Computed values

[HSE06 ΔSCF] Si₃N₄ on (11̄00)-oriented GaN, Si atom (bonded to 4 N at 1.69 to 1.76 Å; 4.6 Å into the amorphous Si3N4 from the interface) in a stack (remark: atoms' shifts narrowly missed their lab check; one small model of the interface; the frozen core made Si's shifts 12% too large in test molecules): core-level Si 2p binding-energy shift (relative to the mean line inside the amorphous Si3N4) = -0.31 eV
[B2GP-PLYP-D3(BJ)//ωB97X-D3(BJ)] gas-phase (CH₂SiH₃)₂ fragmentation yielding SiH₃CH₂CH₂ and SiH₃, parent molecule: 1,4-disilabutane (remark: not checked against measurements): bond dissociation energy at 0 K = 3.44 eV